Computed values

1. YScRhPt (P4mm), (110) surface, 9.4 Å film: r2SCAN work function 3.62 eV